Computed values

We ran r2SCAN meta-GGA on tetragonal NdRh₂Si₂ (I4/mmm, no. 139) and found that its permittivity at 633 nm (ε1) is -2.4 and its permittivity at 633 nm (ε2) is 16.
We ran r2SCAN meta-GGA on BaLaNi2Ge4 (Amm2) and found that its field gradient Vzz (Ba) is -2.58 ×10²¹ V/m², its field gradient's asymmetry (Ba) is 0.60, its quadrupole coupling size (Ba) is 14.7 MHz, its highest NQR line (Ba) is 7.79 MHz, its field gradient Vzz (La) is -3.27 ×10²¹ V/m² and its field gradient's asymmetry (La) is 0.60.
We ran r2SCAN meta-GGA on orthorhombic Ho₅Ni₂In₄ (Pbam, no. 55) and found that its electrons per atom (filled shells, In 5p) is 2.3 and its band centre from the Fermi level (filled shells, In 5p) is -2.28 eV.
We ran r2SCAN meta-GGA on orthorhombic Sr₃In₃Ga₈ (Immm, no. 71) and found that its absorption of a small sphere in water (400 to 700 nm) is 12 μm²/μm³ and its absorption of a small sphere in water (700 to 1350 nm) is 4.3 μm²/μm³.
We ran r²SCAN+U+rVV10 on tetragonal BaCoBr₄ (I4₁/amd, no. 141) and found that its quadrupole coupling size (Co) is 17.3 MHz, its highest NQR line (Co) is 3.70 MHz, its field gradient Vzz (Br) is 18.9 ×10²¹ V/m², its field gradient's asymmetry (Br) is 0.40, its quadrupole coupling size (Br) is 141 MHz and its highest NQR line (Br) is 72.2 MHz.
When TiWSi (Pnma) is calculated with r2SCAN meta-GGA, the formation energy is -0.57 eV/atom.
When monoclinic KBaBP₂O₈ (Cc, no. 9) is calculated with r²SCAN shifted to the HSE06 gap, the refractive index at 589 nm (nearly perpendicular to the ab plane) is 1.58, the refractive index at 589 nm (at 3° from a) is 1.59 and the refractive index at 589 nm (along b) is 1.60.
We ran r2SCAN meta-GGA on monoclinic Sc₁₂C₅O (C2/m, no. 12) and found that its elastic constant (C46) is -11.9 GPa.